Computed values

amorphous SiO2 surface carrying 4.1 × 10¹⁴ OH/cm², band of the O-H stretch of OH bonded to Hf (the higher in wavenumber of 2 such; one mode per cell) at the reacting site before the step O-H* + O-Hf(OH)3* → (O)2Hf(OH)2* + H2O (earlier: HfCl4 binds at O-H and loses Cl as HCl, then H2O replaces the grafted group's Cl with OH, releasing HCl (three times)), 1.5 nm² surface cell by rev-vdW-DF2 (remark: such values missed their lab check in r2SCAN+rVV10; one small patch, and a learned potential made the glass) => harmonic wavenumber 3818 1/cm